DFT results

compound & symmetry & method & result & observed \\
\hline
TiW3 & Fm-3m & r2SCAN meta-GGA & formation energy from the elements -0.04 eV/atom & - \\
niobia & C2/m & r²SCAN+rVV10 & density ρ 4.83 g cm⁻³; signed distance to the hull of all other phases (positive above) 45 meV/atom; E_coh per atom 6.86 eV/atom & Nb2O5 (monoclinic): density = 4.6 g/cm³; Nb2O5 (phase not stated): cohesive energy = 6.79 eV per atom \\
SiPSe & Pnna & r²SCAN+rVV10 & formation energy from the elements -0.32 eV/atom & - \\
thallium bismuth iodide Tl3BiI6 & P21/c & r²SCAN+rVV10 & bulk modulus B 16 GPa & - \\
potassium chromium telluride KCr2Te4 & P21/m & r²SCAN+rVV10 & formation energy from the elements -0.64 eV/atom & - \\
Cu6Mg3As4S12 & R3 & HSE06 hybrid DFT & V/N 20.2 A^3/atom & - \\
Ba2CuNb3O10 & P4/mmm & r2SCAN meta-GGA & V/N 15.9 A^3/atom & - \\
KSnSbO3 & P213 & r2SCAN meta-GGA & density ρ 3.87 g cm⁻³; signed distance to the hull of all other phases (positive above) 167 meV/atom; E_coh per atom 3.96 eV/atom & - \\